First-principles data

## In2PN (space group P-4m2)
DFT-LDA results
remark: doubtful: it includes the strain energy of another functional's geometry
mixing enthalpy with respect to F-43m InP and F-43m InN: 152.7 meV per atom